PBEsol run on L12 TiPd3 (Pm-3m), +1% biaxial strain in the (001) plane finished: density of states within about 0.2 eV of the Fermi level = 0.568 states/eV per atom, mean Fermi velocity = 2.049 10⁵ m/s, energy relative to the unstrained cell = 2.429 meV/atom, mean in-plane stress, positive in tension = 2.707 GPa